According to DD-RSH-CAM, Ta on Be's site in wurtzite BeO (P63mc) (remark: spin-orbit coupling matters here, and is left out; less sure for a partly filled d or f shell; the host's gap may be too wide) has a (-/0) CTL above the VBM of 9.02 eV and a (-/0) CTL below the CBM of 2.65 eV.
At the HSE06 on r2SCAN+rVV10 geometries level, HfO₂:Ti (Pca2₁, Ti on 6.25% of cation sites) (biaxially strained (-3%) (111) film, single Hf₃₀Ti₂O₆₄ SQS, coherent polarization reversal, O-crossing path through Pbcm (cation planes traversed)) (remark: not checked against measurements) shows an activation barrier for ferroelectric switching of 141.6 meV per formula unit.